First-principles data

amorphous InGaZnO₄ quenched at 3 K/ps, Ga atom (with a share of the trapped electrons; neighbours O at 1.86, 1.89 and 2.14 Å; nearest metal Zn at 2.49 Å; 1.63 Å from the defect) at an O vacancy (charge 0; the missing O was bonded to 1 In, 1 Ga and 2 Zn; nearest metals Ga at 1.6 Å, Zn at 1.9 Å, Zn at 2.5 Å, In at 2.5 Å and Ga at 3.5 Å) | HSE06 on r2SCAN geometries (remark: such values missed their lab check; a learned potential made the glass) | quadrupole coupling C_Q of ⁷¹Ga 28.0 MHz | field-gradient asymmetry η 0.51